First-principles data

Q: What does BEEF-vdW give for Ir5InAl4 (P4/mmm)?
A: The volume is 15 Å³ per atom.

Q: What does r2SCAN+SOC give for TaNb3V4Al4 (Pmm2) ((001)-plane biaxial strain: +1%)?
A: The volume is 16 Å³ per atom.

Task: estimate the DFT (r2SCAN) result for Ga3AlN2As2 (Cm).
Answer: volume 16 Å³ per atom

Task: estimate the hybrid DFT (HSE06) result for AgInGa4S4Se4 (P-42m).
Answer: volume 25 Å³ per atom